Calculated properties

hydroxylated α-cristobalite SiO2(101) with 4.9 single silanols per nm², reaction O-WCl4* + H2 → O-WHCl3* + HCl (co-reactant's ligand exchange; following O-H* + WCl5 → O-WCl4* + HCl; the grafted W is bonded to one O and one OH of the surface), 1.63 nm² slab cell; transition-state theory on RPBE//r2SCAN+rVV10 (remark: r2SCAN+rVV10 missed its lab check on barriers); log10 of the rate of crossing the barrier in s⁻¹ (from the gas at 1 Torr, per free site, 100 °C) -7.5; log10 of the rate of crossing the barrier in s⁻¹ (from the gas at 1 Torr, per free site, 200 °C) -4.9; log10 of the rate of crossing the barrier in s⁻¹ (from the gas at 1 Torr, per free site, 300 °C) -3.2; log10 of the rate of crossing the barrier in s⁻¹ (from the gas at 1 Torr, per free site, 400 °C) -2.1
baddeleyite-type HfO2, bromine-for-oxygen substitution, q = +2, S = 1/2, 3-fold coordinated O site with a mean Hf–O distance of 2.08 Å, approximate C1 symmetry; HSE06 (remark: this charge is never the stable one); net spin on all the Br atoms 0.29 electrons; net spin on all the Hf atoms -0.01 electrons; net spin on all the O atoms 0.72 electrons